{"formula": "Li3Cr2P2O8F2", "sg": "P-1", "xc": "derived from the RPA on the spins' coupling (on r2SCAN+U's orbitals)", "remark": "too small to rank the orders", "absolute total-energy difference between ferromagnetic order and the most favorable alternative spin ordering in the random-phase approximation [meV per magnetic atom]": 0.6}